DFT results

[DFT (PBEsol)] TiRhPtAl (space group #119): elastic constant C33 = 324.3 GPa, elastic constant C44 = 85.71 GPa, Poisson's ratio (Hill average) = 0.328, longitudinal speed of sound in a polycrystal = 5.500 km/s, transverse speed of sound in a polycrystal = 2.786 km/s, elastic Debye temperature = 383.3 K
[DFT (r2SCAN)] Cs2Ge2BrCl5 (space group Cm) (remark: without LO-TO splitting): top optical phonon = 321 cm⁻¹
[DFT (PBEsol)] Au2CrO2 (space group #164), +0.5% biaxial strain in the (0001) plane (remark: doubtful: the k-mesh, or the interpolation on it, may be too coarse): net moment = 0.54 μB per atom
[DFT (r2SCAN)] Bi2In2S (space group #166): volume = 27.8 Å³ per atom
[DFT (PBEsol)] In6AlP6Sb (space group #160) (remark: without LO-TO splitting): top optical phonon = 423 cm⁻¹
[DFT (PBEsol)] ordered MgS0.2Te0.8 (space group #119): elastic Debye temperature = 197.5 K
[PBEsol+DMFT] Ca3Ni2O5 (space group #71): calculated band gap = 0.36 eV
[DFT (r2SCAN)] ZrIrCoAl (space group F-43m), +1.2% biaxial strain in the (001) plane (remark: without LO-TO splitting): top optical phonon = 292 cm⁻¹